DFT results

Crystal  Symmetry  Case  Functional  Migration energy along [0 0 1] [eV]
HfSiO4  I41/amd  He migration by the interstitial mechanism, zircon-type, charge 0  HSE06 hybrid DFT  0.05